Computed values

Formula	Space group	System	Theory	Surface energy [J/m2]
(2 1 1) Zr4Co4Si7 surface	I4/mmm	ISPIN = 1	r2SCAN meta-GGA	2.20